| Formula | Symmetry | Functional | Remark | Result |
|---|---|---|---|---|
| La3Sb (lanthanum antimonide) | Cmcm, #63 | DFT-r2SCAN | - | largest atomic magnetic moment 0.12 μB; magnetization 0.04 T; unsigned degree of spin polarisation at EF 2 % |
| Ti2H3 | P-4m2 | DFT-PBEsol | - | phonon-limited resistivity along the most conductive direction at 300 K 31.73 uOhm cm; resistivity anisotropy ρ_max/ρ_min 1.11; resistivity due to phonon scattering at 77 K, calculated with Ziman's formula 3.88 uOhm cm; phonon-limited TCR at 300 K 0.40 % per K; Drude transport lifetime τtr at T = 300 K 14.6 fs; DFT-PBEsol intraband plasma frequency 3.19 eV |
| TmOCl | R-3m, #166 | DFT-HSE06 | 4f levels left out | calculated band gap 6.02 eV |
| BaRh4Sn12 intermetallic | Im-3, #204 | DFT-r2SCAN | - | density ρ 7.75 g/cm3; energy above the convex hull of competing phases 113 meV/atom; cohesive energy per atom 4.00 eV atom⁻¹; density of states at the Fermi energy 0.60 per eV per atom |
| TlIn3I4 (thallium indium iodide) | Pmm2, #25 | r²SCAN+rVV10 | - | electron band mass 0.26 mₑ |
| In3O3(BO3) | R3, #146 | DFT-r2SCAN | - | net magnetization 0.00 Bohr magnetons per atom |
| Rb2InAlF6 (rubidium indium aluminum fluoride) | Fm-3m, #225 | r²SCAN+rVV10 | - | calculated band gap 4.41 eV |
| (210) rock-salt LaN surface | Fm-3m, #225 | r²SCAN+rVV10 | - | surface energy γ 1.07 J/m² |
| MgCdCl4 (magnesium cadmium chloride) | R-3m, #166 | optB86b-vdW | - | formation energy per atom -1.68 eV atom⁻¹ |
| GaTeCl | Cmc21, #36 | r²SCAN+rVV10 | - | energy above the convex hull of competing phases -51 meV/atom |
| LaBi2O4I | P4/mmm, #123 | DFT-r2SCAN | - | Fröhlich electron–LO-phonon coupling constant α for the conduction band 1.36; large-polaron binding energy Ep (electrons) 53.3 meV; hole Fröhlich coupling constant α 3.29; Eb of the large hole polaron 130.3 meV; ⟨ħω_LO⟩ 39 meV; clamped-ion dielectric constant ε∞ for polaron modeling 6.07 |
| YBiS2I2 | Pmm2 | r²SCAN+D4 | - | cell volume per atom 35.5 Å^3/atom |
| Ga2AsS2 | P-3m1, #164 | DFT-HSE06 | - | calculated band gap 1.76 eV |
| Ti2B2H3 | R-3m | DFT-r2SCAN | - | density ρ 4.23 g/cm3; energy above the convex hull of competing phases 144 meV/atom; cohesive energy per atom 4.68 eV atom⁻¹; density of states at the Fermi energy 0.36 per eV per atom |
| TaO2I | Cmcm, #63 | DFT-r2SCAN | - | density ρ 7.15 g/cm3; energy above the convex hull of competing phases -18 meV/atom; cohesive energy per atom 6.07 eV atom⁻¹ |
| K2MgZnP2 | Pmmn | DFT-HSE06 | - | calculated direct band gap 1.61 eV; density ρ 2.43 g/cm3; energy above the convex hull of competing phases 88 meV/atom |